Compound, System, Theory, Remark, Result
amorphous InGaZnO4 of low density (5.53 g/cm³), "Ga atom (neighbours O at 1.91, 1.92, 1.95, 1.97 and 1.99 Å; nearest metal In at 3.09 Å), defect-free, quenched sample 2", r2SCAN ΔSCF, not checked against measurements; a learned potential made the glass, core-level Ga 2p binding-energy shift (relative to its element's mean in the defect-free film) 0.04 eV
a-Ga-Zn-O (cation ratio Ga:Zn = 5:1), "Ga atom (neighbours O at 1.82, 1.89, 1.91 and 1.92 Å; nearest metal Ga at 3.11 Å; 1.91 Å from the defect) at an O vacancy (charge +2; the missing O was bonded to 4 Ga; nearest metals Ga at 1.9 Å, Ga at 2.1 Å, Ga at 2.2 Å, Ga at 2.4 Å and Ga at 3.6 Å)", LAK ΔSCF on r2SCAN geometries, "not checked against measurements; a learned potential made the glass; without the cell's charged background, about 0.2 eV higher per unit of positive charge", core-level Ga 2p binding-energy shift (relative to its element's mean in the defect-free film) 0.53 eV
CuAu-type In₀.₅Ga₀.₅As, "copper replacing gallium, In and Ga in alternate (001) planes (the real alloy is mostly random), charge -2, atom: Ga with 4 As at 2.43 to 2.50 Å, 4.1 Å from the defect", r2SCAN ΔSCF, "such values missed their lab check, which had only other elements; one k-point can split like atoms by about 0.3 eV", core-level Ga 2p binding-energy shift (relative to the perfect crystal) -0.53 eV; initial-state part of the Ga 2p shift (relative to the perfect crystal) -0.51 eV; final-state (screening) part of the Ga 2p shift (relative to the perfect crystal) -0.02 eV
amorphous Ga₂O₃ (a-Ga₂O₃), "Ga atom (neighbours O at 1.94, 1.95, 1.95 and 2.05 Å; H at 1.62 Å; nearest metal Ga at 2.93 Å; 1.62 Å from the defect) at an O vacancy holding one H (charge -1; as H on metal; the missing O was bonded to 3 Ga; nearest metals Ga at 1.6 Å, Ga at 1.9 Å, Ga at 2.4 Å, Ga at 3.2 Å and Ga at 3.5 Å)", r2SCAN ΔSCF, "not checked against measurements; a learned potential made the glass; metals trap two of the electrons, and in HSE06 such forms are almost never as stable as charge +1; without the cell's charged background, about 0.2 eV higher per unit of positive charge", core-level Ga 2p binding-energy shift (relative to its element's mean in the defect-free film) 0.16 eV